DFT (PBEsol) run on Y3Pd2Ga in P4/mmm, lanthanum substituting for yttrium (8-fold site), 1/12 substitution finished: density of states within about 0.4 eV of the Fermi level = 0.639 states/eV per atom
DFT (PBEsol) run on CrNi7 in Fm-3m, neutral interstitial carbon atom, supercell of 32 atoms finished: largest shift of a host atom = 0.136 Å